According to r²SCAN, the (110) surface of Ti3Te [I-4] (ending in Ti over Ti and Ti) has a Ti surface-atom displacement along the outward normal, referenced to the slab center of -0.48 angstrom.

According to r²SCAN, tetragonal H2 Pd1 Zr2 (101) [I4/mmm] (a half-occupied layer of Pd termination above H) has a Pd surface-atom displacement along the outward normal, referenced to the slab center of -0.01 angstrom.

According to r²SCAN, the (001) surface of Eu2Ge [Pnma] (ending in Eu over Ge) has a Eu surface-atom displacement along the outward normal, referenced to the slab center of -0.11 angstrom.

At the r²SCAN level, orthorhombic In2 Mg5 (110) [Ibam] (Mg termination above In) shows a Mg surface-atom displacement along the outward normal, referenced to the slab center of -0.13 angstrom.

According to r²SCAN, tetragonal Au1 Ca1 Ga6 (001) [P4/mmm] (a half-occupied layer of Au termination above 2 Ga) has an Au surface-atom displacement along the outward normal, referenced to the slab center of -0.62 angstrom.

At the r²SCAN level, trigonal Fe1 P8 W1 (0001) [P-31c] (a half-occupied layer of Fe termination above P) shows a Fe surface-atom displacement along the outward normal, referenced to the slab center of -0.16 angstrom.

According to r²SCAN, the (100) surface of Sr2PtIn2 [C2/m] (ending in In over Sr and In) has an In surface-atom displacement along the outward normal, referenced to the slab center of 0.13 angstrom.

At the r²SCAN+rVV10 level, the (110) surface of Ca2As [I4/mmm] (ending in half a plane of Ca over CaAs) shows a Ca surface-atom displacement along the outward normal, referenced to the slab center of -0.05 angstrom.

According to r²SCAN, orthorhombic B1 F4 Rb1 (100) [Pnma] (F (out of 3 F) termination above B, 2 F (out of 3 F) and F) has a F surface-atom displacement along the outward normal, referenced to the slab center of -0.71 angstrom.

At the r²SCAN level, cubic Ge1 V7 (111) [Pm-3] (a half-occupied layer of V termination above 3 V) shows a V surface-atom displacement along the outward normal, referenced to the slab center of -0.29 angstrom.

At the r²SCAN+rVV10 level, the (111) surface of β-SnS [Cmcm] (ending in SnS over SnS) shows a S surface-atom displacement along the outward normal, referenced to the slab center of -0.06 angstrom and a Sn surface-atom displacement along the outward normal, referenced to the slab center of -0.11 angstrom.

According to r²SCAN+rVV10, tetragonal Mg4 Se1 Te3 (114) [P-4m2] (Mg4 Se1 Te3 termination above Mg4 Se1 Te3) has a Te surface-atom displacement along the outward normal, referenced to the slab center of 0.23 angstrom and a Se surface-atom displacement along the outward normal, referenced to the slab center of -0.01 angstrom.

At the r²SCAN level, tetragonal Cu4 S3 Tl1 (001) [P4/mmm] (a half-occupied layer of Tl termination above S) shows a Tl surface-atom displacement along the outward normal, referenced to the slab center of -0.45 angstrom.

At the r²SCAN level, hexagonal Pt3 Y5 (10-11) [P6₃/mcm] (a half-occupied layer of Y termination above Pt) shows an Y surface-atom displacement along the outward normal, referenced to the slab center of -0.35 angstrom.

At the r²SCAN+rVV10 level, monoclinic C₇H₉BrCuN (110) [C2/c] (a half-occupied layer of H termination above H (out of CH), CH (out of C₂H), H, H, a half-occupied layer of C, C, C (out of C₂H), C (out of CH), 3 H, C, a half-occupied layer of H and C) shows a H surface-atom displacement along the outward normal, referenced to the slab center of -0.10 angstrom.

According to r²SCAN, the (001) surface of Cu2BeSnS4 [I-42m] (ending in half a plane of Cu over 2 S) has a Cu surface-atom displacement along the outward normal, referenced to the slab center of -0.97 angstrom.

At the r²SCAN+rVV10 level, the (100) surface of BiSnBS4 [P21] (ending in half a plane of S over B) shows a S surface-atom displacement along the outward normal, referenced to the slab center of 0.03 angstrom.

At the r²SCAN level, the (100) surface of Y4Ag3Au [P4/mmm] (ending in half a plane of Y over Ag3Au) shows an Y surface-atom displacement along the outward normal, referenced to the slab center of -0.15 angstrom.

At the r²SCAN+rVV10 level, monoclinic S2 Se1 Zr1 (102) [P2₁/m] (a half-occupied layer of S termination above Se, a half-occupied layer of S and Zr) shows a S surface-atom displacement along the outward normal, referenced to the slab center of 0.02 angstrom.

According to r²SCAN+rVV10, tetragonal Se1 Te1 Zn2 (001) [I-42d] (a half-occupied layer of Zn termination above TeSe) has a Zn surface-atom displacement along the outward normal, referenced to the slab center of -1.27 angstrom.

According to r²SCAN, orthorhombic C1 Co2 P1 Sc1 (100) [Cmcm] (C1 Co2 P1 Sc1 termination above C1 Co2 P1 Sc1) has a C surface-atom displacement along the outward normal, referenced to the slab center of 0.15 angstrom, a Co surface-atom displacement along the outward normal, referenced to the slab center of -0.11 angstrom, a P surface-atom displacement along the outward normal, referenced to the slab center of 0.05 angstrom and a Sc surface-atom displacement along the outward normal, referenced to the slab center of -0.29 angstrom.

At the r²SCAN level, rhombohedral K3 Mn2 O8 (0001) [R-3m] (K termination above 3 O) shows a K surface-atom displacement along the outward normal, referenced to the slab center of -0.13 angstrom.

According to r²SCAN, tetragonal Ga10 La2 Zn1 (101) [I4/mmm] (Ga termination above Ga, Ga, Ga and La) has a Ga surface-atom displacement along the outward normal, referenced to the slab center of -0.05 angstrom.

According to r²SCAN, trigonal Cu1 Ni1 Sb2 (10-10) [P-3m1] (Sb termination above NiCu) has a Sb surface-atom displacement along the outward normal, referenced to the slab center of -0.17 angstrom.

At the r²SCAN level, triclinic Ga3 N5 Sr3 (10-1) [P-1] (Sr termination above Ga) shows a Sr surface-atom displacement along the outward normal, referenced to the slab center of -0.14 angstrom.

According to r²SCAN, the (10-14) surface of NaNdS2 [R-3m] (ending in NaNdS2 over NaNdS2) has a S surface-atom displacement along the outward normal, referenced to the slab center of 0.00 angstrom, a Na surface-atom displacement along the outward normal, referenced to the slab center of -0.04 angstrom and a Nd surface-atom displacement along the outward normal, referenced to the slab center of -0.14 angstrom.

According to r²SCAN, the (11-1) surface of Pb2MoO5 [C2/m] (ending in Pb over O) has a Pb surface-atom displacement along the outward normal, referenced to the slab center of -0.20 angstrom.

At the r²SCAN level, V₂AlC MAX phase (10-10) [P6₃/mmc] (Al (out of V₂Al) termination above 2 V (out of V₂Al) and 2 C) shows an Al surface-atom displacement along the outward normal, referenced to the slab center of -0.14 angstrom.

According to r²SCAN, tetragonal Se2 Yb1 (001) [P4/nmm] (Se termination above Yb) has a Se surface-atom displacement along the outward normal, referenced to the slab center of 0.10 angstrom.

At the r²SCAN+U level, rhombohedral F6 Ni1 Sn1 (10-14) [R-3] (a half-occupied layer of F termination above a half-occupied layer of F and NiSnF₂) shows a F surface-atom displacement along the outward normal, referenced to the slab center of 0.00 angstrom.

At the r²SCAN level, orthorhombic Co5 Ga6 (001) [Immm] (Co termination above CoGa₂) shows a Co surface-atom displacement along the outward normal, referenced to the slab center of -0.03 angstrom.

According to r²SCAN, monoclinic Mn1 Se4 Zr2 (001) [C2/m] (Se termination above Zr) has a Se surface-atom displacement along the outward normal, referenced to the slab center of 0.05 angstrom.